Calculated properties

At the DFT (r2SCAN) level, tetragonal NiCo2Si (I-4m2, no. 119) shows a bare Drude plasma energy of 5.50 eV, a lowest bare plasma energy over all polarisations of 5.20 eV, a lowest plasmon frequency of 19.82 eV, a negative of the ratio of the real to the imaginary part of the permittivity at 633 nm of 0.01, a solar absorptivity of the opaque material of 38 % and a visible light transmittance of a 10 nm film of 17 %.
At the DFT (r2SCAN) level, tetragonal ordered Hf0.75Ti0.25Zn (P4/mmm, no. 123) shows a Fermi-level density of states g(EF) in the presence of SOC of 0.24 per eV per atom and a cohesion energy calculated with SO coupling of 3.81 eV/atom.
At the r2SCAN+rVV10 shifted to the HSE06 gap level, monoclinic NpTlLiCl5 (C2/c, no. 15) shows a n(589 nm) at 13° from c of 1.73, an index of refraction at 33° to the a-axis for a wavelength of 589 nm of 1.79 and a nb(589 nm) of 1.80.
According to r2SCAN shifted to the HSE06 gap, orthorhombic Y2P4O13 (C2221, no. 20) has a direct absorption onset at α = 1 μm⁻¹ of 8.22 eV, a calculated blueshift of the absorption onset from the bandgap of 0.61 eV, a direct absorption onset at α = 10 μm⁻¹ of 8.40 eV, an absorption coefficient at 589 nm from direct transitions of 0.00 per μm and an ideal solar cell efficiency for a 0.5 μm thick absorber with direct absorption only of 0.0 %.
According to DFT (r2SCAN), KSH (P21/m) has a calculated lowest direct bandgap of 3.88 eV.
At the r2SCAN+rVV10 level, recoil-free γ-ray resonance absorption by antimony-121 in orthorhombic Zn2BaSb2 (Pnma, no. 62) shows a mean IS (vs. InSb) of 1.11 mm/s.
According to r2SCAN+U, orthorhombic CoNiMgO4 (Imma, no. 74) has a nickel 3d occupation number per atom of 8.1, a band center ε_3d − EF of occupied Ni states of -3.79 eV, a cobalt 3d occupation number per atom of 7.1, a band center ε_3d − EF of occupied Co states of -2.47 eV, an oxygen 2p occupation number per atom of 5.1 and a band center ε_2p − EF of occupied O states of -3.82 eV.
According to r2SCAN+rVV10 shifted to the HSE06 gap, tetragonal Rb2PoCl4 (I4/mmm, no. 139) has a direct absorption onset at α = 1 μm⁻¹ of 3.19 eV, a calculated blueshift of the absorption onset from the bandgap of 0.29 eV, a direct absorption onset at α = 10 μm⁻¹ of 5.08 eV, an absorption coefficient at 589 nm from direct transitions of 0.00 per μm and an ideal solar cell efficiency for a 0.5 μm thick absorber with direct absorption only of 2.2 %.